DFT results

rhombohedral Fe8Zr3Hf (R3m) | DFT-r2SCAN | abs(m_spin) on Hf (SOC): 0.60 μB | abs(m_spin) on Zr (SOC): 0.70 μB | abs(m_spin) on Fe (SOC): 2.50 μB | total spin magnetization with SOC: 14.42 μB per formula unit
tetragonal Ni2YSi2 (I4/mmm) | DFT-r2SCAN | Y 4d orbital occupancy per atom: 2.2 | centroid of the occupied Y 4d PDOS (EF = 0): -2.90 eV | Ni 3d orbital occupancy per atom: 8.9 | centroid of the occupied Ni 3d PDOS (EF = 0): -2.36 eV | Si 3p orbital occupancy per atom: 3.1 | centroid of the occupied Si 3p PDOS (EF = 0): -3.68 eV
tetragonal Al3Pt4Ca2Si (P-4m2) | DFT-r2SCAN (remark: metallic, and in good metals electrons carry most of the heat) | ratio of bulk to shear moduli (K/G): 3.66 | longitudinal elastic wave velocity (vl): 4.37 km s⁻¹ | sound velocity vT (shear mode): 1.95 km s⁻¹ | Debye velocity: 2.20 km s⁻¹ | ΘD: 249 K | minimum lattice thermal conductivity: 0.67 W/mK
Ag2ZnGa3 (Pmm2) | DFT-r2SCAN | real part of the dielectric function at 633 nm: -31 | optical dielectric constant (imaginary part, 633 nm): 21
hexagonal InAuCe (P-62m) | DFT-r2SCAN | density of states at the Fermi level: 0.49 per eV per atom
rhombohedral Cr2MnZnO6 (R3) | r2SCAN+U | CBM effective mass: 4.10 m_e
tetragonal IrMg2 (I4/mcm) | DFT-r2SCAN | real part of the dielectric function at 633 nm: -2.1 | optical dielectric constant (imaginary part, 633 nm): 11
Sr2GaGeTe5 (Cmc21) | r2SCAN+rVV10 | intraband plasma frequency: 1.98 eV | root-mean-square Fermi velocity: 3.56 ×10⁵ m/s | ρ0 × λ: 50.5 ×10⁻¹⁶ Ω m² | ωp,min: 0.46 eV | largest principal value of ωp: 2.58 eV | figure of merit ρλ along the optimal transport axis: 31.7 ×10⁻¹⁶ Ω m²